DFT results

Q: What does r2SCAN + SOC give for SrLaAgSe<sub>3</sub> [Pnma]?
A: The r2SCAN gap with the coupling is 1.75 eV.

Task: estimate the r2SCAN+rVV10 shifted to the HSE06 gap result for C11H10N2O6 [P-1].
Answer: refractive index at 589 nm (at 41° from c) 1.66, refractive index at 589 nm (at 54° from a) 1.86 and refractive index at 589 nm (at 45° from b) 1.92

Task: estimate the DFT-HSE06 result for KBiPdCl<sub>6</sub> [P312].
Answer: calculated band gap 2.70 eV

Q: What does r2SCAN+rVV10 give for BaSiTe<sub>3</sub> [P-1]?
A: The bulk over shear modulus is 1.78, the longitudinal sound speed is 2.57 km/s, the transverse sound speed is 1.46 km/s, the mean sound speed is 1.62 km/s, the Debye temperature is 147 K and the minimum lattice thermal conductivity is 0.28 W/(m K).

Q: What does r2SCAN + SOC give for Fr<sub>2</sub>Pd<sub>3</sub>Te<sub>4</sub> [Fmmm]?
A: The valence spin splitting is 0.00 meV, the valence spin splitting coefficient α is 0.00 eV Å, the conduction spin splitting is 0.00 meV and the conduction spin splitting coefficient α is 0.00 eV Å.

Q: What does DFT-r2SCAN give for LaCu<sub>4</sub>Ga<sub>8</sub> [I4/mmm]?
A: The states at the Fermi level per eV per atom of its element (La 5d) is 0.46, the states at the Fermi level per eV per atom of its element (La 4f) is 0.17, the states at the Fermi level per eV per atom of its element (Cu 3d) is 0.10, the states at the Fermi level per eV per atom of its element (Ga 4s) is 0.11 and the states at the Fermi level per eV per atom of its element (Ga 4p) is 0.21.

Q: What does DFT-r2SCAN give for Ti<sub>2</sub>Ir<sub>9</sub>Zn [P4/mmm]?
A: The electrons per atom (filled shells, Ti 3d) is 2.8, the band centre from the Fermi level (filled shells, Ti 3d) is -2.65 eV, the electrons per atom (filled shells, Ir 5d) is 7.9, the band centre from the Fermi level (filled shells, Ir 5d) is -3.27 eV, the electrons per atom (filled shells, Zn 3d) is 10 and the band centre from the Fermi level (filled shells, Zn 3d) is -7.20 eV.

Task: estimate the r2SCAN+U result for erbium manganite [P6<sub>3</sub>cm].
Answer: mean spins with what they induce (Mn) 4 μB